DFT results

180° domain wall on the (100) plane of Pca2_1 HfO2, tetragonal distortion pattern preserved, polar layers offset by half a unit cell, strain perpendicular to the polar axis of 0% along a and +1.5% along b by HSE06 on r2SCAN+rVV10 geometries (remark: not checked against measurements; no true barrier, as the top lies below an end in this method) → areal energy barrier for the whole domain wall to move by one step, oxygen not leaving its cation tetrahedron -12.8 mJ/m²